Q: What does DFT (PBEsol) give for Ni<sub>7</sub>Ru<sub>3</sub> [C2/m] (remark: without LO-TO splitting)?
A: The maximum zone-center phonon frequency (no LO-TO splitting) is 274 cm⁻¹.

Task: estimate the SevenNet-0 (machine-learned potential) result for Ag<sub>2</sub>CdGeSe<sub>2</sub>Te<sub>2</sub> [Fmm2] (remark: without LO-TO splitting).
Answer: maximum zone-center phonon frequency (no LO-TO splitting) 221 cm⁻¹

Task: estimate the MACE-MPA-0 (machine-learned potential) result for GeS<sub>2</sub>Y<sub>3</sub> [C2/c] (remark: without LO-TO splitting).
Answer: maximum zone-center phonon frequency (no LO-TO splitting) 251 cm⁻¹

Q: What does SevenNet-l3i5 (machine-learned potential) give for Au<sub>4</sub>Rh [Immm] (remark: without LO-TO splitting)?
A: The maximum zone-center phonon frequency (no LO-TO splitting) is 140 cm⁻¹.

Q: What does MEAM (force field) give for MnFe2Ni5 [Cmmm] (remark: without LO-TO splitting)?
A: The maximum zone-center phonon frequency (no LO-TO splitting) is 288 cm⁻¹.

Task: estimate the DFT (r2SCAN) result for K2LiAs [Cmcm] (remark: without LO-TO splitting).
Answer: maximum zone-center phonon frequency (no LO-TO splitting) 496 cm⁻¹

Q: What does MACE-MPA-0 (machine-learned potential) give for LaYP2 [R-3m] (remark: without LO-TO splitting)?
A: The maximum zone-center phonon frequency (no LO-TO splitting) is 284 cm⁻¹.

Q: What does PET-OMat-S (machine-learned potential) give for Ni<sub>3</sub>Ti [R-3m] (remark: without LO-TO splitting)?
A: The maximum zone-center phonon frequency (no LO-TO splitting) is 284 cm⁻¹.

Task: estimate the PET-OMat-S (machine-learned potential) result for Al<sub>5</sub>Cu<sub>2</sub>Ni<sub>2</sub>Pt [P4mm] (remark: without LO-TO splitting).
Answer: maximum zone-center phonon frequency (no LO-TO splitting) 367 cm⁻¹

Q: What does PET-MAD-S 1.6 (machine-learned potential) give for Bi<sub>6</sub>LaY<sub>5</sub> [C2/m] (remark: without LO-TO splitting)?
A: The maximum zone-center phonon frequency (no LO-TO splitting) is 141 cm⁻¹.

Task: estimate the DFT (r2SCAN) result for Ge<sub>3</sub>Sn [P-4m2] (remark: without LO-TO splitting).
Answer: maximum zone-center phonon frequency (no LO-TO splitting) 262 cm⁻¹

Task: estimate the MACE-MPA-0 (machine-learned potential) result for MgYIr4 [F-43m] (remark: without LO-TO splitting).
Answer: maximum zone-center phonon frequency (no LO-TO splitting) 224 cm⁻¹